Simulation summary

Ta2Mo5 (0001) surface (R-3m, no. 166), 19.3 Å film by EAM (force field) → surface energy per unit area 2.57 J m⁻²
Ca4LaSe5 (I4/mmm), (100) surface, 8.3 Å film by DFT-r2SCAN → surface energy per unit area 0.89 J m⁻²
Sc2RhZn (110) surface (Fm-3m, no. 225), 11.5 Å film by PET-MAD-S 1.6 (machine-learned potential) → surface energy per unit area 1.44 J m⁻²
Sc5Cu4Al (101) surface (P4/mmm, no. 123), 12.6 Å film by DFT-PBEsol → surface energy per unit area 1.77 J m⁻²
Ta6Nb (C2/m), (100) surface, 10.3 Å film by BEEF-vdW (remark: doubtful: it includes the strain energy of another functional's geometry) → surface energy per unit area 2.73 J m⁻²
RbLiRhF6 (P312), (11-20) surface, 7.9 Å film by SevenNet-0+D3(BJ) (machine-learned potential) → surface energy per unit area 0.71 J m⁻²
Mg2B (11-20) surface (P-3m1, no. 164), 7.8 Å film by DFT-PBEsol → surface energy per unit area 1.24 J m⁻²
Ta2Pd (Fmmm), (001) surface, 12.8 Å film by DFT-r2SCAN → surface energy per unit area 3.48 J m⁻²